First-principles data

Q: What does DFT-PBEsol give for substitutional Fe on the Mg site (FeMg) in B4 MgO (1 out of 18)?
A: The lattice constant a is 3.300 Å, the lattice constant c is 5.030 Å, the avg. dopant–NN distance (4 neighbors) is 1.997 Å and the volumetric strain based on volume per atom is 0.233 %.

Q: What does DFT (LDA) give for neutral antisite Mo on the W sublattice (MoW) (site 1 of 2) in NbW2MoSe8 [#25] (24 atoms per supercell)?
A: The electronic density of states near the Fermi level (within about 0.4 eV) is 0.265 states/eV per atom.

Q: What does DFT-PBE give for Sn5SiGe6 [#157] (remark: doubtful)?
A: The modulus of rigidity (Hill average) is 30.94 GPa, the E_VRH is 76.58 GPa, the ν_H is 0.238, the calculated Vickers hardness (empirical relation) is 4.672 GPa, the longitudinal acoustic velocity (polycrystalline average) is 4.178 km/s and the polycrystalline transverse sound velocity is 2.451 km/s.

Task: estimate the DFT-PBEsol result for substitutional Ge on the Si site (GeSi) in pyrite-type SiP2 (1 out of 8).
Answer: energy of substitution 0.74 eV

Task: estimate the optB86b-vdW result for Ba3Zn2As4(010) surface [#12] (9.0 Å thick layer).
Answer: ionization energy 3.24 eV

Task: estimate the DFT (LDA) result for a (001) thin film of CaMoO4 (~8 Å thick, outermost O replaced by Se).
Answer: ionization energy 5.93 eV

Task: estimate the rev-vdW-DF2 result for ordered Hf0.5Zr0.5SeTe [#10].
Answer: calculated E_gap 0.00 eV

Q: What does DFT-PBE give for BaAgCuO2 [#15] (remark: doubtful)?
A: The lattice constant c is 6.512 Å.

Q: What does DFT-PBE give for neutral antisite P on the Fe sublattice (PFe) in zuktamrurite (FeP2) (24 atoms per supercell)?
A: The calculated occupied-unoccupied gap is 0.000 eV.

Q: What does DFT-r2SCAN give for the (010) surface of HfMoAs2 [Imm2] (7.1 Å film)?
A: The electronic density of states near the Fermi level (within about 0.2 eV) is 0.645 states/eV per atom.

Task: estimate the PET-OMAD-S+D3(BJ) (machine-learned potential) result for ordered CdS0.5Se0.5(11-20) surface [#156] (4.3 Å thick layer).
Answer: surface energy σ 0.51 J/m²

Task: estimate the DFT-PBEsol result for a neutral Zn vacancy (VZn) in CdHgZnTe3 [#156] (-2.4% biaxial strain in the (0001) plane of the ordered structure, 24-atom supercell).
Answer: calculated largest spacing between adjacent energy levels near the Fermi level 0.335 eV and calculated occupied-unoccupied gap 0.000 eV

Task: estimate the DFT-PBE result for a neutral O vacancy (VO) (site 3 of 6) in MgGeO3 [#1] (30-atom cell, chemical potentials of the pure elements).
Answer: energy of formation 3.34 eV

Q: What does DFT-PBE give for ordered Hf0.5Zr0.5Se2 [#12] (remark: doubtful: it includes the strain energy of another functional's geometry)?
A: The ΔH_f is -1.33 eV atom⁻¹.

Task: estimate the MACE-MPA-0 (machine-learned potential) result for neutral antisite Sn on the Se sublattice (SnSe) in Sn2GeSeTe2 [#156] (24-atom cell, chemical potentials of the pure elements).
Answer: energy of formation 1.24 eV

Q: What does PET-MAD-S 1.6 (machine-learned potential) give for MgLaHg2 [Fm-3m]?
A: The ΔH_f is -0.51 eV atom⁻¹.